Simulation summary

According to PBEsol+D3(BJ), Cs4SeS4 [P-43m] (+4.5% biaxial strain in the (111) plane) has an energy difference ΔE with respect to the unstrained lattice of 9.938 meV atom⁻¹ and an average of the two in-plane principal stresses (tension taken as positive) of 0.901 GPa.
At the DFT-PBEsol level, TaNO [C2/m] (+3% biaxial strain in the (001) plane) shows an energy difference ΔE with respect to the unstrained lattice of 34.54 meV atom⁻¹ and an average of the two in-plane principal stresses (tension taken as positive) of 13.36 GPa.
At the DFT-PBE level, Cd5Hg2SeTe6 [Imm2] (+2% biaxial strain in the (001) plane) shows an energy difference ΔE with respect to the unstrained lattice of 3.030 meV atom⁻¹ and an average of the two in-plane principal stresses (tension taken as positive) of 0.692 GPa.
At the DFT-PBE level, monoclinic SnSi5Ge6 [Pm] (+3.6% shear strain between [010] and [100]) shows an energy difference ΔE with respect to the unstrained lattice of 4.861 meV atom⁻¹ and a shear component of the stress tensor of 1.875 GPa.
At the DFT-PBEsol level, MgZn5O6 [P31m] (+2% biaxial strain in the (10-10) plane, other dimensions held) shows an energy difference ΔE with respect to the unstrained lattice of 8.302 meV atom⁻¹ and an average of the two in-plane principal stresses (tension taken as positive) of 5.715 GPa.
At the DFT (LDA) level, monoclinic GeSiN2O [Cm] (+1.5% biaxial strain in the (001) plane) shows an energy difference ΔE with respect to the unstrained lattice of 5.039 meV atom⁻¹ and an average of the two in-plane principal stresses (tension taken as positive) of 4.426 GPa.
At the PET-OMat-S+D3(BJ) (machine-learned potential) level, tetragonal ordered Sc0.8In0.2N [I4/m] (-1% biaxial strain in the (001) plane) shows an energy difference ΔE with respect to the unstrained lattice of 3.093 meV atom⁻¹ and an average of the two in-plane principal stresses (tension taken as positive) of -4.432 GPa.
At the GFN1-xTB (tight binding) level, an ultrathin sheet of ZrMoS4 (+2% biaxial strain in its plane) shows an energy difference ΔE with respect to the unstrained lattice of 8.500 meV atom⁻¹ and a mean in-plane 2D stress (positive = tensile) of 1.865 N/m.
According to DFT-PBE, trigonal lanthanum silver oxysulfide (LaAgOS) [P3m1] (+1.2% uniaxial strain along [1-100]) has an energy difference ΔE with respect to the unstrained lattice of 0.329 meV atom⁻¹ and a uniaxial stress (+ tensile, − compressive) of 0.423 GPa.
According to DFT-PBE, monoclinic In2Ga3P3As2 [Cm] (-2.25% biaxial strain in the (100) plane, other dimensions held) has an energy difference ΔE with respect to the unstrained lattice of 12.69 meV atom⁻¹ and an average of the two in-plane principal stresses (tension taken as positive) of -3.836 GPa.
At the DFT-PBE level, orthorhombic Mg2ZnO3 [Immm] (+2% biaxial strain in the (010) plane, other dimensions held) shows an energy difference ΔE with respect to the unstrained lattice of 7.698 meV atom⁻¹ and an average of the two in-plane principal stresses (tension taken as positive) of 6.301 GPa.
At the PET-OMAD-S (machine-learned potential) level, trigonal Ti3Ta2Nb3C4 [P3m1] (+3.6% biaxial strain in the (0001) plane, other dimensions held) shows an energy difference ΔE with respect to the unstrained lattice of 45.33 meV atom⁻¹ and an average of the two in-plane principal stresses (tension taken as positive) of 14.12 GPa.
According to DFT-PBE, an ultrathin sheet of tin monosulfide (SnS) (+1.5% biaxial strain in its plane) has an energy difference ΔE with respect to the unstrained lattice of 2.062 meV atom⁻¹ and a mean in-plane 2D stress (positive = tensile) of 0.606 N/m.
At the MACE-MPA-0 (machine-learned potential) level, rhombohedral Sc2GaAlO6 [R3] (+2.25% shear strain between [0001] and [1-100]) shows an energy difference ΔE with respect to the unstrained lattice of 1.435 meV atom⁻¹ and a shear component of the stress tensor of 1.913 GPa.
According to MACE-MPA-0+D3(BJ) (machine-learned potential), monoclinic zinc metastannate (ZnSnO3) [P2/c] (-3% biaxial strain in the (001) plane, other dimensions held) has an energy difference ΔE with respect to the unstrained lattice of 23.03 meV atom⁻¹ and an average of the two in-plane principal stresses (tension taken as positive) of -11.58 GPa.
According to PET-OMAD-S (machine-learned potential), an ultrathin sheet of TaWS4 (-3% biaxial strain in its plane) has an energy difference ΔE with respect to the unstrained lattice of 26.24 meV atom⁻¹ and a mean in-plane 2D stress (positive = tensile) of -4.899 N/m.
At the PET-MAD-S 1.6 (machine-learned potential) level, hexagonal Ag4CuAl5 [P-6m2] (-1.5% uniaxial strain along [0001]) shows an energy difference ΔE with respect to the unstrained lattice of 1.300 meV atom⁻¹ and a uniaxial stress (+ tensile, − compressive) of -1.708 GPa.
At the DFT-r2SCAN level, tetragonal MgTiCo6C2 [P4/mmm] (+2% uniaxial strain along [100], other dimensions held) shows an energy difference ΔE with respect to the unstrained lattice of 5.386 meV atom⁻¹ and a uniaxial stress (+ tensile, − compressive) of 7.987 GPa.
According to GFN1-xTB (tight binding), orthorhombic lead selenide (PbSe) [Cmcm] (+1.2% uniaxial strain along [100]) (remark: doubtful: it relaxed to a cell whose proportions differ from the given one's by over 8%) has an energy difference ΔE with respect to the unstrained lattice of 0.706 meV atom⁻¹ and a uniaxial stress (+ tensile, − compressive) of 0.753 GPa.
According to PET-OMat-S+D3(BJ) (machine-learned potential), rhombohedral IGZO (InGaZnO4) [R3m] (+1.6% biaxial strain in the (0001) plane, other dimensions held) has an energy difference ΔE with respect to the unstrained lattice of 6.574 meV atom⁻¹ and an average of the two in-plane principal stresses (tension taken as positive) of 5.328 GPa.
At the GFN1-xTB (tight binding) level, 4H-germanium (-4.5% biaxial strain in the (0001) plane) shows an energy difference ΔE with respect to the unstrained lattice of 48.02 meV atom⁻¹ and an average of the two in-plane principal stresses (tension taken as positive) of -7.423 GPa.
At the PET-MAD-S 1.6 (machine-learned potential) level, monoclinic ordered Ge1.5Si1.5N4 [Pm] (+1.6% biaxial strain in the (010) plane) shows an energy difference ΔE with respect to the unstrained lattice of 8.582 meV atom⁻¹ and an average of the two in-plane principal stresses (tension taken as positive) of 7.455 GPa.
According to CHGNet 0.3.0 (machine-learned potential), BaYCuCoO5 [P4mm] (+3% uniaxial strain along [100]) has an energy difference ΔE with respect to the unstrained lattice of 3.105 meV atom⁻¹ and a uniaxial stress (+ tensile, − compressive) of 2.223 GPa.
According to DFT-PBEsol, tetragonal Ga4N2PAs [I-42m] (+1% biaxial strain in the (110) plane) has an energy difference ΔE with respect to the unstrained lattice of 2.070 meV atom⁻¹ and an average of the two in-plane principal stresses (tension taken as positive) of 2.138 GPa.